Formula & Space group & Case & expt. & Theory & Remark & Result \\
\hline
InGa5Al4Sb10 & Pm & - & - & PET-OMAD-S (machine-learned potential) & - & formation energy -0.11 eV/atom \\
SnSe2 & - & 2D form & - & GGA-PBE & - & ionization energy 6.05 eV \\
MoW2Si6 (001) surface & #21 & t_film = 13.3 Å & - & GGA-PBE & - & surface energy 1.97 J/m2 \\
ordered Ge1.5Si1.5N4 & #6 & Ga dopant on a Si site (site 2 of 3), site fraction 1/6 & - & DFT-LDA & - & lattice constant a 7.837 Å; lattice constant b 2.997 Å; lattice constant c 7.894 Å; mean distance from the doped site to its 4 nearest neighbours 1.855 Å; change in volume per atom 2.225 % \\
HfTiGe2Si2 & C2 & (100) surface, 6.5 Å film & - & GGA-PBE & - & density of states within about 0.2 eV of the Fermi level 0.562 states/eV per atom \\
rhombohedral NiSe (11-20) surface & - & t_film = 9.8 Å & - & GGA-PBEsol & - & surface energy 0.70 J/m2 \\
YNbO4 & P21 & - & YNbO4 (M fergusonite (monoclinic), C2/c): highest zone-centre phonon = 815 cm⁻¹ (powder, Raman-active modes only, Raman spectroscopy) & GGA-PBE & without LO-TO splitting & highest zone-center phonon frequency 738 cm-1 \\
Cs2TiCl3Br3 & R3m & - & - & r2SCAN+rVV10 & - & volume 31.3 Å³/atom \\
ScInN2 & P4/mmm & (110) surface, 6.8 Å film & - & GGA-PBE & doubtful: it includes the strain energy of another functional's geometry & surface energy 0.89 J/m2 \\
TiHf2S6 & #12 & 2D form, 2-layer slab & - & PBE+D3(BJ) & - & ionization energy 6.10 eV \\
Hg4RbAs3 & #123 & - & - & GGA-PBE & - & volume 27.6 Å³/atom \\
ordered Si0.5Ge0.5 (010) surface & #40 & 16.6 Å slab, dangling bonds saturated with H & - & GGA-PBEsol & - & ionization energy 4.58 eV \\